HSE06 ΔSCF predicts that a Si atom (bonded to 3 Si at 2.30 to 2.41 Å; 0.0 Å from the defect's centre; 1.0 Å into the Si from the interface) at a Si dangling bond (backed by three Si, a centre of the Pb family) (charge -1; 1.0 Å into the Si from the interface) in a stack of nitrided SiO2 layer on (001)-oriented Si (remark: atoms' shifts narrowly missed their lab check; one small model of the interface; the frozen core made Si's shifts 12% too large in test molecules) has a core-level Si 2p binding-energy shift (relative to the same atom without the defect) of -1.58 eV.